Mo(CO)6 adsorbed on α-cristobalite SiO2(101) with 4.9 Si-CH3 per nm² (coverage 0.61 per nm², intact) was studied in r2SCAN+rVV10, where its deformation energy of the surface equals 0.05 eV, its deformation energy of the adsorbate equals 0.01 eV, its interaction energy of the deformed adsorbate and surface equals -0.44 eV and its nonlocal dispersion term of the adsorption energy equals -0.38 eV.

Within r2SCAN+rVV10, Hf(OiPr)4 adsorbed on Si(100)-(2×1), with one OH and one H on each dimer, and every OH on the same side of the row (molecular adsorption, coverage 0.42 nm⁻²) is found to have a deformation energy of the surface of 0.14 eV, a deformation energy of the adsorbate of 0.44 eV, an interaction energy of the deformed adsorbate and surface of -2.02 eV and a nonlocal dispersion term of the adsorption energy of -0.68 eV.

Sr(C5Me5)2 adsorbed on hydroxylated α-Al2O3(0001), with 15.3 bridging OH per nm² (molecular adsorption, coverage 0.73 nm⁻²) was studied in r2SCAN+rVV10, where its deformation energy of the surface equals 0.06 eV, its deformation energy of the adsorbate equals 0.05 eV, its interaction energy of the deformed adsorbate and surface equals -1.28 eV and its nonlocal dispersion term of the adsorption energy equals -0.73 eV.